DFT results

[r2SCAN+rVV10] Ag2SrSiS4 (#121): volume = 22 Å³ per atom